{"compound": "2H-MoTe2 (P63/mmc) with Sb on 1% of the Te sites (2.6×10²⁰ cm⁻³)", "system": "bulk layered crystal, periodic array of neutral dopants, at the undoped r2SCAN+rVV10 lattice", "method": "r²SCAN on r²SCAN+rVV10 geometries", "remark": "not checked against measurements", "change from spin-orbit coupling in the Fermi level's depth in the band (undoped host with as many holes in rigid bands) [eV]": -0.013}
{"compound": "wurtzite CdSe (P63mc) with Br on 1.39% of the Se sites (2.4×10²⁰ cm⁻³)", "system": "periodic array of neutral dopants, at the undoped r2SCAN+rVV10 lattice", "method": "r2SCAN", "remark": "not checked against measurements", "change from spin-orbit coupling in the Fermi level's depth in the band (undoped host with as many electrons in rigid bands) [eV]": 0.003}